Calculated properties

Cs2AgAuF6 (I4/mmm) by PBEsol => Hill-averaged shear modulus G_H 12.45 GPa, polycrystalline Young's modulus (Hill) 33.04 GPa, stiffness matrix element C11 56.04 GPa, stiffness matrix element C12 34.65 GPa, stiffness matrix element C13 16.13 GPa, stiffness matrix element C33 46.50 GPa
Zr3N2 (R3m) by PET-OMat-S (machine-learned potential) (remark: doubtful: the cell is unstable against strain in DFT) => Hill-averaged shear modulus G_H 57.90 GPa, polycrystalline Young's modulus (Hill) 155.5 GPa, stiffness matrix element C11 302.4 GPa, stiffness matrix element C12 95.50 GPa, stiffness matrix element C13 92.23 GPa, stiffness matrix element C33 316.7 GPa
BaSrTiRuO6 (F-43m) by SevenNet-0 (machine-learned potential) => Hill-averaged shear modulus G_H 72.13 GPa, polycrystalline Young's modulus (Hill) 186.9 GPa, maximum phonon frequency at Γ (simulation cell) 711.1 cm-1, Poisson's ratio ν_H in the Hill approximation 0.296, aggregate compressional wave velocity V_P 6.396 km/s, polycrystalline transverse sound velocity 3.445 km/s
Ca2Nb2SnGe (Cmcm) by PET-MAD-S 1.6 (machine-learned potential) => Hill-averaged shear modulus G_H 38.09 GPa, polycrystalline Young's modulus (Hill) 95.81 GPa, maximum phonon frequency at Γ (simulation cell) 244.9 cm-1, E_mix (ref. CaNbGe and CaNbSn, both I4/mmm) 22.52 meV per atom, Poisson's ratio ν_H in the Hill approximation 0.258, aggregate compressional wave velocity V_P 4.665 km/s
Ru3Ni2Cu (C2) by PET-OMat-S (machine-learned potential) => Hill-averaged shear modulus G_H 99.14 GPa, polycrystalline Young's modulus (Hill) 258.9 GPa, Poisson's ratio ν_H in the Hill approximation 0.305, aggregate compressional wave velocity V_P 5.760 km/s, polycrystalline transverse sound velocity 3.048 km/s, Θ_D (elastic) 436.4 K
NaInP (P-1) by SevenNet-l3i5 (machine-learned potential) => Hill-averaged shear modulus G_H 12.66 GPa, polycrystalline Young's modulus (Hill) 32.80 GPa, Poisson's ratio ν_H in the Hill approximation 0.296, aggregate compressional wave velocity V_P 3.485 km/s, polycrystalline transverse sound velocity 1.877 km/s, Θ_D (elastic) 210.6 K
Hf2TaSi2 (P4/mbm) by PET-OMat-S (machine-learned potential) => Hill-averaged shear modulus G_H 105.5 GPa, polycrystalline Young's modulus (Hill) 261.1 GPa, stiffness matrix element C11 324.0 GPa, stiffness matrix element C12 100.1 GPa, stiffness matrix element C13 107.2 GPa, stiffness matrix element C33 233.0 GPa
Sc6Zn5Si (Cmmm) by MACE-MPA-0 (machine-learned potential) => Hill-averaged shear modulus G_H 40.17 GPa, polycrystalline Young's modulus (Hill) 100.5 GPa, Poisson's ratio ν_H in the Hill approximation 0.251, aggregate compressional wave velocity V_P 5.056 km/s, polycrystalline transverse sound velocity 2.917 km/s, Θ_D (elastic) 365.8 K
MgTi2Ga2 (P4/mbm) by PET-MAD-S 1.6 (machine-learned potential) => Hill-averaged shear modulus G_H 52.87 GPa, polycrystalline Young's modulus (Hill) 133.6 GPa, stiffness matrix element C11 169.6 GPa, stiffness matrix element C12 21.67 GPa, stiffness matrix element C13 89.05 GPa, stiffness matrix element C33 110.3 GPa
SnGe3STe2Se (P1) by SevenNet-l3i5 (machine-learned potential) => Hill-averaged shear modulus G_H 12.33 GPa, polycrystalline Young's modulus (Hill) 32.40 GPa, maximum phonon frequency at Γ (simulation cell) 204.0 cm-1, Poisson's ratio ν_H in the Hill approximation 0.314, aggregate compressional wave velocity V_P 2.906 km/s, polycrystalline transverse sound velocity 1.514 km/s
CoCu2Al4 (Cm) by MACE-MPA-0 (machine-learned potential) => Hill-averaged shear modulus G_H 42.45 GPa, polycrystalline Young's modulus (Hill) 113.5 GPa, Poisson's ratio ν_H in the Hill approximation 0.337, aggregate compressional wave velocity V_P 5.776 km/s, polycrystalline transverse sound velocity 2.867 km/s, Θ_D (elastic) 402.3 K
Y5HfP6 (C2/m) by MACE-MPA-0 (machine-learned potential) => Hill-averaged shear modulus G_H 68.44 GPa, polycrystalline Young's modulus (Hill) 166.7 GPa, Poisson's ratio ν_H in the Hill approximation 0.218, aggregate compressional wave velocity V_P 6.085 km/s, polycrystalline transverse sound velocity 3.654 km/s, Θ_D (elastic) 430.6 K
Mn2IrN (P-6m2) by MACE-MPA-0 (machine-learned potential) => Hill-averaged shear modulus G_H 158.7 GPa, polycrystalline Young's modulus (Hill) 398.5 GPa, stiffness matrix element C11 450.1 GPa, stiffness matrix element C12 140.5 GPa, stiffness matrix element C13 159.1 GPa, stiffness matrix element C33 673.5 GPa
V9Mo (C2/m) by PET-MAD-S 1.6 (machine-learned potential) => Hill-averaged shear modulus G_H 34.21 GPa, polycrystalline Young's modulus (Hill) 94.74 GPa, Poisson's ratio ν_H in the Hill approximation 0.385, aggregate compressional wave velocity V_P 5.217 km/s, polycrystalline transverse sound velocity 2.257 km/s, Θ_D (elastic) 317.1 K
Be2Zn4TeSe5 (Cm) by HSE06 => Hill-averaged shear modulus G_H 32.36 GPa, polycrystalline Young's modulus (Hill) 82.93 GPa, E_mix (ref. BeZn2Te3 and BeZn2Se3, both P3m1) 32.60 meV per atom, Poisson's ratio ν_H in the Hill approximation 0.281, aggregate compressional wave velocity V_P 4.598 km/s, polycrystalline transverse sound velocity 2.536 km/s
Sr2Ni4Mg5Zn (Cmmm) by PET-OMat-S (machine-learned potential) => Hill-averaged shear modulus G_H 28.23 GPa, polycrystalline Young's modulus (Hill) 71.51 GPa, maximum phonon frequency at Γ (simulation cell) 352.8 cm-1, Poisson's ratio ν_H in the Hill approximation 0.266, aggregate compressional wave velocity V_P 4.641 km/s, polycrystalline transverse sound velocity 2.619 km/s